Calculated properties

At the PBEsol+DMFT level, Fe2PtPd3Rh2 (Pmmm) shows a largest lasting moment of a d shell in the paramagnet of 2.883 μB and a largest instantaneous moment of a d shell of 3.029 μB. At the HSE06+D3(BJ) level, monoclinic C5H8NO3PS (P21/c, #14) (at 4.5 gigapascals) (remark: doubtful) shows an electron effective mass of 5.17 m_e. At the PET-MAD-S 1.6 (machine-learned potential) level, In3GaN2As2 (Pmm2) shows a bulk modulus of 89 GPa. At the HSE12s level, WIr2Co (Amm2) (remark: doubtful) shows a volume of 14.0 Å³/atom.